WC gives sodium nickel palladium selenide (Na2NiPd2Se4) in Fmmm, no. 69 (remark: doubtful: it includes the strain energy of another functional's geometry) an alloy formation enthalpy from the Fmmm parent compounds Na2Pd3Se4 and Na2Ni3Se4 of -0.387 meV per atom.